Simulation summary

monoclinic HfO2, P_O, O sublattice position coordinated by 4 Hf atoms, mean separation 2.20 Å, total spin magnetization 0 μB (charge state +5), 1 μB (charge state +4), metastable state of the +5 defect; DD-r2SCAN (remark: it has rearranged away from the named sites; one charge is never the lowest (negative U); an unsure charge correction; the carrier moves to other atoms on the way, and a lower barrier may exist; one vibration describes it poorly; such barriers missed their lab check, and real ones can be far lower); classical capture barrier from the configuration-coordinate curves (electron capture at charge +5) 1.67 eV; Marcus capture barrier (electron capture at charge +5) 0.30 eV
beta-Si3N4, Ag_Si, overall spin moment 1 μB when the defect charge is -2, 0 μB when it is -3; DFT (r2SCAN) (remark: such barriers missed their lab check, and real ones can be far lower); classical capture barrier from the configuration-coordinate curves (electron capture at charge -2) 1.69 eV; Marcus capture barrier (electron capture at charge -2) 1.07 eV; Marcus capture barrier (hole capture at charge -3) 1.73 eV
alpha-quartz SiO2 (P3221), interstitial Au, net spin 1 μB at charge 0 and 0 μB at charge -1, in a metastable form at charge -1; hybrid DFT (HSE06) (remark: one charge is never the lowest (negative U); such barriers missed their lab check, and real ones can be far lower); classical capture barrier from the configuration-coordinate curves (electron capture at charge 0) 0.44 eV; Marcus capture barrier (electron capture at charge 0) 0.51 eV
4H-SiC, O_C, k-type C site, M = 1 μB (q = +1), M = 0 μB (q = 0), metastable structure at q = +1; DD-r2SCAN (remark: such barriers missed their lab check, and real ones can be far lower); classical capture barrier from the configuration-coordinate curves (hole capture at charge 0) 0.26 eV